amorphous In-Ga-Zn oxide (In:Ga:Zn = 2:1:1), In atom (bonded to 5 O at 2.05 to 2.17 Å), defect-free, quenched sample 2 | HSE06 on r²SCAN geometries (remark: such values missed their lab check, which had only other elements; a learned potential made the glass; the sign means little, as η is near 1) | quadrupole coupling C_Q of ¹¹⁵In: -181 MHz